Simulation summary

According to DFT (r2SCAN), C interface diffusion at the Ir(111) ∥ α-Al2O3(0001) CSL interface (Al-terminated) (matched at 3:1 surface cells, rotated by 30°, Al2O3 strained by -1.1% and -1.1%) (remark: this method missed its lab check; an idealized interface; the cell's two interfaces act on each other across the thin layer) has a relative energy of substitutional C, referenced to the most stable C state there of 0.18 eV and an excess energy of C on an interstitial site over the most favorable C configuration there of 0.00 eV. At the RPBE level, carbon interfacial diffusion at the coincidence-lattice interface of Cu(111) against O-terminated SiO2 α-quartz (0001) (matched at 4:1 surface cells, rotated by 0°, SiO2 strained by 2.8% and 2.8%) (remark: the same calculation in r2SCAN missed its lab check; an idealized interface) shows a relative energy of substitutional C, referenced to the most stable C state there of 0.00 eV and an excess energy of C on an interstitial site over the most favorable C configuration there of 0.48 eV. According to RPBE, diffusion of C along the Ir(111)–TaN(0001) coincidence boundary, with Ta-terminated WC-type TaN (matched at 16:13 surface cells, rotated by 13.9°, TaN strained by 2.7% and 2.7%) (remark: the same calculation in r2SCAN missed its lab check; an idealized interface) has a relative energy of substitutional C, referenced to the most stable C state there of 1.77 eV and an excess energy of C on an interstitial site over the most favorable C configuration there of 0.00 eV. According to DFT (r2SCAN), C GB diffusion in bcc Mo (along the Σ3(111)[1-10] STGB) (remark: this method missed its lab check) has a relative energy of substitutional C, referenced to the most stable C state there of 1.28 eV and an excess energy of C on an interstitial site over the most favorable C configuration there of 0.00 eV. At the RPBE level, C diffusion along the coincidence interface of Mo(110) with bcc Ta(110) (matched at 9:8 surface cells, rotated by 19.5°, Ta strained by 1.1% and 1.1%) (remark: the same calculation in r2SCAN missed its lab check; an idealized interface; an atom of the conductor has entered the other material) shows a relative energy of substitutional C, referenced to the most stable C state there of 0.84 eV.